Within r2SCAN, Zn3NiS4 (R3m) is found to have a density of 4.22 g/cm³, an energy above competing phases of 44 meV/atom, a cohesive energy of 3.42 eV/atom and a states at Fermi level of 0.16 per eV per atom.
Within PBE, SrLi4As2 (No. 166) is found to have a formation energy of -0.87 eV per atom.
AlAgSiO4 (No. 166) was studied in HSE06, where its computed least direct gap equals 4.05 eV.
Within r2SCAN, TiHf2YN4 (No. 194) is found to have a density of 9.70 g/cm³, an energy above competing phases of 70 meV/atom, a cohesive energy of 6.97 eV/atom and a states at Fermi level of 0.21 per eV per atom.